{"formula": "atomic B adsorbed on Mo(110) precovered with 24.0 B per nm²", "case": "1.75 nm² cell", "xc": "RPBE//rev-vdW-DF2", "remark": "the same calculation in rev-vdW-DF2 missed its lab check on clean surfaces; the search may have missed a lower arrangement of the layer", "E_f (vs. BH₃(g), H₂(g)) [eV]": -1.80}
{"formula": "amorphous In-Zn mixed oxide with a molar In-to-Zn ratio of 1:5", "case": "O atom (neighbours Zn at 1.96 Å (which has 4 O), Zn at 1.98 Å (4 O), Zn at 2.06 Å (5 O), In at 2.23 Å (6 O)), pristine, quenched model 3, 1 eV broadening, energies calibrated against the measured ZnO peak", "xc": "r2SCAN with a full core hole", "remark": "not checked against measurements; a learned potential made the glass", "O K-edge absorption cross section at the 1st of 2 peaks [Mb]": 0.90, "σ_abs at O K-edge peak 2 of 2 [Mb]": 1.09}